r2SCAN+rVV10 predicts that bis(acetylacetonato)dicarbonylruthenium adsorbed on a full inhibitor layer of aniline (bound by aniline → C6H6N* + ½ H2; 5.4 per nm²) on clean Cu(111) (1.48 nm² cell) (remark: not checked against measurements) has an E$_{ads}$ of the molecule (negative = bound) of -0.53 eV.